Simulation summary

Crystal & Space group & System & Functional & Remark & Result \\
\hline
interstitially incorporated K in amorphous TiO₂ & - & charge +1, Fermi level at mid-gap, mean over cells' lowest sites & PBEsol on r²SCAN geometries & not checked against measurements; a learned potential made the glass & solution energy (against bulk K) -3.13 eV; solution energy (against a free K atom) -4.06 eV \\
Ti₂CN & #141 & H bound to the N vacancy, H next to 6 Ti, including the vacancy's formation, H taken from H2 gas, removed N referred to the pure element & PBEsol on rescaled r²SCAN geometries & not checked against measurements & solution energy (without zero-point energy) 2.11 eV; solution energy (with zero-point energy from r2SCAN) 2.13 eV \\
TaSi₂ & #180 & substitutional Mo on the Si site (Mo_Si), rich limits set by the pure elements or spontaneous vacancies, ignoring other compounds & optB86b-vdW on r²SCAN geometries & not checked against measurements & solution energy (Ta-rich, Mo from bulk Mo) 1.54 eV; solution energy (Si-rich, Mo from bulk Mo) 2.22 eV \\
interstitially incorporated Rh in amorphous SiO₂ & - & charge -1, Fermi level at mid-gap, mean over cells' lowest sites & DD-PBE0 on r²SCAN geometries & not checked against measurements; a learned potential made the glass & solution energy (against a free Rh atom) 1.95 eV \\
an extra Mo atom in hydrogenated amorphous silicon carbide (SiC:H) with 42% H & - & charge +1, Fermi level at mid-gap, mean over cells' lowest sites & PBEsol on r²SCAN geometries & not checked against measurements; the glass is a bond-switching model & solution energy (against bulk Mo) 3.14 eV; solution energy (against a free Mo atom) -3.97 eV \\
IrSi & #62 & C bound to the Si vacancy, C next to 4 Ir, including the vacancy's formation, C taken from CH4 with release of H2, removed Si referred to the pure element & PBEsol on rescaled r²SCAN geometries & not checked against measurements & solution energy (without zero-point energy) 5.47 eV; solution energy (with zero-point energy from r2SCAN) 4.91 eV \\
Ti₅Si₃ & #193 & substitutional Na on the Si site (Na_Si) & PBEsol on r²SCAN geometries & not checked against measurements & solution energy (against bulk Na and bulk Si) 5.83 eV \\
SiO₂ glass & - & one Kr atom, at one cell's lowest site, centred 3.26 Å from the nearest atom of the undisturbed glass, closest contact Kr to O 3.30 Å & PBE0-D3(BJ) on r²SCAN+rVV10 geometries & not checked against measurements; a learned potential made the glass & solution energy (from the free gas, negative if bound) -0.31 eV \\
amorphous SiO₂ containing one OH for every six silicon atoms (simulated as Si₃₆O₇₅H₆) & - & one CO molecule, at one cell's lowest site, centred 3 Å from the nearest atom of the undisturbed glass, closest contact O to O 3.06 Å & r²SCAN on r²SCAN+rVV10 geometries & not checked against measurements; the glass is a bond-switching model & solution energy (from the free gas, negative if bound) -0.03 eV \\
InGaZnO₄ glass & - & one H2O molecule, at one cell's lowest site, centred 2.33 Å from the nearest atom of the undisturbed glass, closest contact H to O 1.48 Å & r²SCAN on r²SCAN+rVV10 geometries & not checked against measurements; a learned potential made the glass; bonds of the glass change; for the intact gas, which may also react with the glass & solution energy (from the free gas, negative if bound) -0.94 eV \\
SiN:H (amorphous, H content 20 at.%, model Si₄₄N₆₂H₂₆) & - & one H2 molecule, at one cell's lowest site, centred 2.02 Å from the nearest atom of the undisturbed glass, closest contact H to H 2.01 Å & r²SCAN+rVV10 & not checked against measurements; the glass is a bond-switching model & solution energy (from the free gas, negative if bound) -0.05 eV; zero-point correction to the solution energy 0.12 eV \\
NiSi & #62 & substitutional Ge on the Si site (Ge_Si) & PBEsol on r²SCAN geometries & not checked against measurements & solution energy (against bulk Ge and bulk Si) 0.53 eV \\
interstitially incorporated Co in amorphous GeSe₂ & - & charge 0, mean over cells' lowest sites & DD-PBE0 on r²SCAN geometries & not checked against measurements; a learned potential made the glass; the guest binds to a flaw of the glass in some cells & solution energy (against a free Co atom) -4.36 eV \\
MoSi₂ & #139 & substitutional Ta on the Si site (Ta_Si), rich limits set by the pure elements or spontaneous vacancies, ignoring other compounds & optB86b-vdW on r²SCAN geometries & not checked against measurements; may not be converged with the cell's size & solution energy (Mo-rich, Ta from bulk Ta) 1.55 eV; solution energy (Si-rich, Ta from bulk Ta) 2.24 eV \\
one Co atom dissolved in the fluorosilicate dielectric (SiOF) with 7% F & - & charge +2, Fermi level at mid-gap, mean over cells' lowest sites & HSE06 on r²SCAN geometries & not checked against measurements; the glass is a bond-switching model & solution energy (against a free Co atom) -0.76 eV \\
Rh & Fm-3m & Br trapped at a vacancy, Br next to 12 Rh, including the vacancy's formation, Br taken from HBr with release of H2 & RPBE on rescaled r²SCAN geometries & not checked against measurements & solution energy (without zero-point energy) 3.57 eV; solution energy (with zero-point energy from r2SCAN) 3.56 eV \\
B- and P-doped silica glass with B:P:Si = 3:2:14 (simulated as Si₂₈B₆P₄O₇₅) & - & one NO molecule, at one cell's lowest site, centred 3.02 Å from the nearest atom of the undisturbed glass, closest contact N to O 2.90 Å & rev-vdW-DF2 on r²SCAN+rVV10 geometries & not checked against measurements; the glass is a bond-switching model; the search can miss sites where the gas takes an electron or reacts & solution energy (from the free gas, negative if bound) -0.30 eV \\
NbN & #187 & interstitial Mo atom (Moᵢ) & DFT-r2SCAN & not checked against measurements & solution energy (against bulk Mo) 12.02 eV \\
interstitially incorporated Ga in amorphous Si₄O₅N₂ & - & charge +1, Fermi level at mid-gap, mean over cells' lowest sites & PBEsol on r²SCAN geometries & not checked against measurements; a learned potential made the glass & solution energy (against bulk Ga) 1.00 eV; solution energy (against a free Ga atom) -2.06 eV \\
MoN & #62 & interstitial H atom (Hᵢ), most stable site, H next to 3 Mo and 4 N, H taken from H2 gas & DFT-r2SCAN & not checked against measurements; the defect's cell may have distorted, which slightly raises its energy & solution energy (without zero-point energy) 1.92 eV; solution energy (with zero-point energy) 2.05 eV \\
ZrC & #225 & substitutional Ru on the C site (Ru_C), rich limits set by the pure elements or spontaneous vacancies, ignoring other compounds & DFT-r2SCAN & not checked against measurements & solution energy (Zr-rich, Ru from bulk Ru) 5.20 eV; solution energy (C-rich, Ru from bulk Ru) 6.35 eV \\
Al₂Cu & #140 & P bound to the Al vacancy, P next to 2 Cu and 4 Al, including the vacancy's formation, P taken from PH3 with release of H2, removed Al referred to the pure element & r²SCAN+rVV10 on rescaled r²SCAN geometries & not checked against measurements & solution energy (without zero-point energy) 0.41 eV; solution energy (with zero-point energy from r2SCAN) 0.22 eV \\
interstitial Ru atom in Si-rich hydrogenated amorphous silicon nitride (a-SiN:H) containing 13 at.% H & - & charge 0, mean over cells' lowest sites & HSE06 on r²SCAN geometries & not checked against measurements; the glass is a bond-switching model & solution energy (against a free Ru atom) -5.13 eV \\
an extra Al atom in amorphous CaMgSi2O6 & - & charge +1, Fermi level at mid-gap, mean over cells' lowest sites & PBEsol on r²SCAN geometries & not checked against measurements; a learned potential made the glass & solution energy (against bulk Al) -0.95 eV; solution energy (against a free Al atom) -4.76 eV \\